First-principles data

Calculations on V8Mn5Al3 (space group R3m) with r2SCAN meta-GGA yield a calculated band gap of 0.00 eV. With r2SCAN meta-GGA, we obtain for rhombohedral Ca1 Co5 Mn2 (space group No. 166) a calculated band gap of 0.00 eV. Calculations on Na2SnRuO6 (space group P21/c) with HSE06 hybrid DFT yield a calculated band gap of 0.75 eV. Calculations on triclinic Ba1 Co2 O5 Ru1 (space group No. 1) with r²SCAN+U yield a calculated band gap of 0.00 eV.